DFT results

According to r2SCAN+rVV10, a NbAu$_2$(10$\bar{1}$0)/Pt$_2$B(0001) stack has a work of separation of 4.41 J/m², a shortest distance across of 2.57 Å and a contact potential of -1.21 eV.

At the r2SCAN+rVV10 level, a MgGeP$_2$(110)/CaF$_2$(111) stack shows a work of separation of 0.46 J/m², a shortest distance across of 1.92 Å and an interface dipole of 0.94 eV.

At the r2SCAN+rVV10 level, Ag(111) on rock salt-structured TiN(110) shows a work of separation of 1.94 J/m², a work of adhesion (at most twice the metal's surface energy) of 1.94 J/m², a contact angle of 55 degrees and a spacing of 2.42 Å.

At the r2SCAN+rVV10 level, a Ti$_2$AlN(10$\bar{1}$0)/CaTe(100) stack (remark: this method failed a lab check: work of separation) shows a work of separation of 0.61 J/m².